First-principles data

Sc2Pd4GaAl (space group P4/mmm) was studied in r2SCAN meta-GGA, where its ⟨V_Bader⟩(Sc) equals 9.9 Å³, its ⟨V_Bader⟩(Pd) equals 20.8 Å³, its ⟨V_Bader⟩(Ga) equals 14.9 Å³ and its ⟨V_Bader⟩(Al) equals 9.6 Å³.
Within r2SCAN meta-GGA, Rb3Ga2F9 (space group #194) is found to have a ⟨V_Bader⟩(Rb) of 25.9 Å³, a ⟨V_Bader⟩(Ga) of 6.6 Å³ and a ⟨V_Bader⟩(F) of 16.0 Å³.
Hf3NiRh2InAl2 (space group #38) was studied in r2SCAN meta-GGA, where its ⟨V_Bader⟩(Hf) equals 14.0 Å³, its ⟨V_Bader⟩(Ni) equals 21.5 Å³, its ⟨V_Bader⟩(Rh) equals 24.4 Å³, its ⟨V_Bader⟩(In) equals 19.8 Å³ and its ⟨V_Bader⟩(Al) equals 10.0 Å³.
Within r2SCAN meta-GGA, Ca4Cu3Zn2P5 (space group P63/mmc) is found to have a ⟨V_Bader⟩(Ca) of 13.2 Å³, a ⟨V_Bader⟩(Cu) of 16.0 Å³, a ⟨V_Bader⟩(Zn) of 14.0 Å³ and a ⟨V_Bader⟩(P) of 26.2 Å³.